When Be1 H4 K2 in Pnma is calculated with r2SCAN, the m$_e$* along b is 0.63 m_0, the electron effective mass along [100] is 0.63 m_0 and the electron effective mass along c is 2.0 m_0.

When Ag2Ga3Sn in Cmcm is calculated with r2SCAN, the calculated VBM–CBM gap is 0.00 eV.

When Mn2 Ta1 Ti1 in P4/mmm is calculated with r2SCAN, the imaginary part of the dielectric constant due to interband transitions at 0.5 eV is 28, the imaginary part of the dielectric constant due to interband transitions at 0.75 eV is 24, the imaginary part of the dielectric constant due to interband transitions at 1 eV is 10, the imaginary part of the dielectric constant due to interband transitions at 1.25 eV is 12, the imaginary part of the dielectric constant due to interband transitions at 1.5 eV is 17 and the imaginary part of the dielectric constant due to interband transitions at 2 eV is 26.

When Rh1 S10 Ti5 in P$\bar{1}$ is calculated with r2SCAN, the atomic volume is 18.0 Å3/atom.